DFT results

Calculations on the etch step (*Si)2(*SiBr)SiBr + Cl(g) → (*Si)2SiBrCl + *SiBr• (Cl• breaking the Si-Si dimer bond) on dimer-reconstructed Si(100)-(2×1) surface with each dimer atom capped by one Br (1.18 nm² cell) with transition-state theory on HSE06-D3(BJ)//r²SCAN+rVV10 with a ωB97M-V cluster correction (remark: r2SCAN+rVV10 missed its lab check on barriers; a barrierless path may exist; semilocal DFT tends to lower or remove radicals' barriers) yield a log10 of the rate constant of crossing the barrier in s⁻¹ (from the adsorbed state, 25 °C) of 4.3, a log10 of the rate constant of crossing the barrier in s⁻¹ (from the adsorbed state, 250 °C) of 7.8 and a log10 of the rate constant of crossing the barrier in s⁻¹ (from the adsorbed state, 600 °C) of 9.7.
With transition-state theory on RPBE//r²SCAN+rVV10, we obtain for the reaction O-Hf(NEtMe)3* + iPrOH → O-Hf(NEtMe)2(OiPr)* + HNEtMe (co-reactant's ligand exchange; following O-H* + Hf(NEtMe)4 → O-Hf(NEtMe)3* + HNEtMe; the grafted Hf is bonded to one O and one OH of the surface) on α-cristobalite SiO2(101) with 4.9 single silanols per nm² (1.63 nm² cell) (remark: r2SCAN+rVV10 missed its lab check on barriers) a log10 of the rate constant of crossing the barrier in s⁻¹ (from the adsorbed state, 100 °C) of 6.3 and a log10 of the rate constant of crossing the barrier in s⁻¹ (from the adsorbed state, 200 °C) of 7.7.